We ran harmonic transition-state theory on rev-vdW-DF2 on the elementary step CHCO* + * → CH* + CO* on Ru(10-15) (remark: this method missed its lab check on barriers) and found that its log10(kf/s⁻¹) at 200 °C is 7.5, its log10(kf/s⁻¹) at 300 °C is 8.6, its log10(kf/s⁻¹) at 400 °C is 9.4 and its log10 of the reverse reaction rate per site in s⁻¹ at unit coverages and 300 °C is 1.2.
When CH3CH2OH* → CH3CHOH* + H* on Mo(110) is calculated with harmonic transition-state theory on rev-vdW-DF2 (remark: this method missed its lab check on barriers), the log10(kf/s⁻¹) at 200 °C is 7.1, the log10(kf/s⁻¹) at 300 °C is 8.1, the log10(kf/s⁻¹) at 400 °C is 8.8, the log10 of the reverse reaction rate per site in s⁻¹ at unit coverages and 300 °C is 3.3 and the log10 of the reactive sticking coefficient at 300 °C is -1.0.